B in place of Si at the interface of NiSi(001) on Si(001), 1.12×10¹⁴ per cm²
functional: r²SCAN
remark: another sort of site lies lower; an idealized interface; this method failed its lab check
n-type SBH: 0.68 eV
p-type Schottky barrier height: 0.10 eV

cubic TiN(100)/monoclinic Ga2O3(100)
functional: r2SCAN+rVV10 with HSE06 band edges
remark: this method failed a lab check: a barrier's change between two metals on one substrate
ΦBn: -0.08 eV
ΦBp: 4.24 eV
observed: TiN on Ga2O3 (β): Schottky barrier for electrons 0.98 eV (3e+17 carriers per cm³, n-type, TiN by ALD at 350 C, ideality factor 1.09, I-V)

Cd(0001) on Ta3N5(011) (pseudobrookite structure)
functional: r2SCAN+rVV10 with HSE06 band edges
ΦBn: 0.00 eV

Ni(001) on BaSO4(100) (baryte structure)
functional: r2SCAN+rVV10 with HSE06 band edges
ΦBn: 3.24 eV

hexagonal Hf(10-10)/6H SiC(10-10)
functional: r2SCAN+rVV10 with HSE06 band edges
remark: this method failed a lab check: a barrier's change between two metals on one substrate
ΦBn: 1.07 eV
ΦBp: 1.84 eV

film of WC on GaN(0001)
functional: r2SCAN with HSE06 band edges
remark: this method failed its lab check
ΦBn: 0.77 eV
ΦBp: 2.38 eV

monolayer ZrSe3/ZrTe2 interface
functional: r2SCAN+rVV10 with HSE06 band edges
remark: this method failed a lab check: a barrier's change between two contacts, against spectra
ΦBn: 0.45 eV
ΦBp: 0.774 eV

La2Ni3 on Si(110)
functional: r2SCAN with HSE06 band edges
remark: this method failed its lab check
ΦBn: 0.29 eV
ΦBp: 0.82 eV